Calculated properties

compound, space group, theory, highest polar LO phonon frequency [cm^-1]
orthorhombic IrGeP, #31, r2SCAN, 461
CoIn(BO3)2, R-3, r²SCAN+U, 1375
monoclinic C8H8Cl2CoN2S2, #15, r²SCAN+rVV10 and HSE06, 3489
orthorhombic YBO2Te, #36, r2SCAN, 1566
monoclinic double perovskite strontium cobalt tungstate, -, r²SCAN+U and HSE06, 758
Ag2PdP2O7, C2/c, r2SCAN, 1183
BaO3, Aea2, r2SCAN, 916
monoclinic Na2Sb4O7, #15, r2SCAN, 728
β-cobalt(II) orthosilicate, -, r²SCAN+U and HSE06, 999
CaB2O4, Pbcn, r2SCAN, 1603
monoclinic yttrium metaphosphate, #11, r2SCAN, 1342
TiFeIrAl, F-43m, r2SCAN, 368
rhombohedral Ge2SeS, #160, r²SCAN and r²SCAN+rVV10, 355
cubic Mg6CoO8, #225, r²SCAN+U and HSE06, 700
orthorhombic Ba2SrTe3, #71, r²SCAN and r²SCAN+rVV10, 151
tetragonal PrBi2O4Br, #123, r2SCAN, 521
monoclinic manganese metavanadate, #15, r²SCAN+U and HSE06, 1014
orthorhombic AgCrZrS4, #74, r²SCAN and PBEsol+U, 369
monoclinic Ba2CaSnSe4, #10, r²SCAN and r²SCAN+rVV10, 213
rhombohedral ZnSnSbAs, #160, r²SCAN and r²SCAN+rVV10, 240
orthorhombic Sr2BiAlS5, #36, r2SCAN, 500
orthorhombic sodium iron trifluoride, #63, r²SCAN+U and HSE06, 520
rhombohedral RbYO2, #166, r2SCAN, 521
orthorhombic KSbF4, #59, r2SCAN, 569